DFT results

formula, symmetry, functional, remark, ΔH_f [eV per atom]
LaGaGe, "P6/mmm, No. 191", PBEsol, -, -0.8
Pt₂CdB, "P3̄m1, No. 164", r²SCAN, doubtful: it relaxed to a cell whose proportions differ from the given one's by over 8%, -0.2
Zn₂N, "Pnnm, No. 58", PET-OMat-S (machine-learned potential), -, 0.3
Na₂SCl₄IBr, "I4, No. 79", PBEsol, -, -0.9
BAlNAs, "R3m, No. 160", rev-vdW-DF2, doubtful: it includes the strain energy of another functional's geometry, -0.2
NbRu₂Ni, "P4/mmm, No. 123", RPA@r2SCAN, -, -0.2
aluminium thiophosphate, "I4̄, No. 82", PBEsol, -, -0.6
Y₂LiSb₄, "P4̄m2, No. 115", optPBE-vdW, -, -0.7
MgGa₂HfO₆, "R3, No. 146", HSE06, -, -2.6
RbKBaSnI6, R3, HSE06, -, -1.5
ZnIn₄Sb₄S, "R3m, No. 160", HSE06, -, -0.3
HfZrSe2Te2, P3m1, optB88-vdW, -, -1.2
AgCu₂InSe₄, "I4̄2m, No. 121", PBEsol, -, -0.2
Hf2NbSn, P4/mmm, SCAN+rVV10, -, -0.3
Zr2GaSb3, P-4m2, TPSS, doubtful: it includes the strain energy of another functional's geometry, -0.6
LaAgCdAs₂, "P3m1, No. 156", PBEsol, -, -0.7